Simulation summary

At the MS0 level, a neutral Zr-on-In antisite in Zr2AgIn in I4/mmm (32-atom cell) shows a near-Fermi-level density of states (DOS, window half-width ≈ 0.4 eV) of 0.983 states/eV per atom. At the BEEF-vdW level, NiPtFeCo in P2/m shows a near-Fermi-level density of states (DOS, window half-width ≈ 0.4 eV) of 0.917 states/eV per atom, a spin polarisation in the vicinity of the Fermi level of -60.93 % and a highest spin magnetic moment among all atomic sites of 2.793 Bohr magnetons. According to HSE06, a germanium-on-tin substitution in SnAg2La in P6_3/mmc (1 in 8) has a near-Fermi-level density of states (DOS, window half-width ≈ 0.4 eV) of 0.521 states/eV per atom. According to optPBE-vdW, a neutral Fe-on-Si antisite in Fe3Si in P4/mmm (32-atom cell) has a near-Fermi-level density of states (DOS, window half-width ≈ 0.4 eV) of 0.876 states/eV per atom, a spin polarisation in the vicinity of the Fermi level of 19.37 %, a total spin magnetic moment of the cell of 35.45 Bohr magnetons and a highest spin magnetic moment among all atomic sites of 2.484 Bohr magnetons. At the AM05 level, a neutral barium vacancy in TaCaBa2O6 in C2/m (30-atom cell) shows a near-Fermi-level density of states (DOS, window half-width ≈ 0.4 eV) of 0.910 states/eV per atom. According to PBEsol, Fe substituting for Co in VCo3 in Pm-3m (1 in 24) has a near-Fermi-level density of states (DOS, window half-width ≈ 0.4 eV) of 1.019 states/eV per atom, a spin polarisation in the vicinity of the Fermi level of -1.98 %, a total spin magnetic moment of the cell of 0.661 Bohr magnetons and a highest spin magnetic moment among all atomic sites of 0.448 Bohr magnetons. At the PBEsol level, a neutral gallium vacancy (7-fold site) in Ga7Ag2Sr3 in C2/m (36-atom cell) shows a near-Fermi-level density of states (DOS, window half-width ≈ 0.4 eV) of 0.406 states/eV per atom. At the HISS level, a neutral Sr vacancy in SrIrIn6 in Pmma (32-atom cell) shows a near-Fermi-level density of states (DOS, window half-width ≈ 0.4 eV) of 0.246 states/eV per atom. According to HSE06, MnFe3Ni in R3m has a near-Fermi-level density of states (DOS, window half-width ≈ 0.4 eV) of 0.436 states/eV per atom, a spin polarisation in the vicinity of the Fermi level of -29.35 % and a highest spin magnetic moment among all atomic sites of 3.471 Bohr magnetons. According to PBEsol, a neutral iron vacancy in ZnFeTi4 in P4/mmm (24-atom cell) has a near-Fermi-level density of states (DOS, window half-width ≈ 0.4 eV) of 0.873 states/eV per atom. At the MS-B86bl level, a gold-on-ruthenium substitution in Ga3Ru2Ca in Cmcm (1 in 8) shows a near-Fermi-level density of states (DOS, window half-width ≈ 0.4 eV) of 0.528 states/eV per atom. At the HSE06 level, a hafnium-on-lanthanum substitution (site 1 of 2) in SnZnLa in P6_3/mmc (1 in 12) shows a near-Fermi-level density of states (DOS, window half-width ≈ 0.4 eV) of 0.243 states/eV per atom.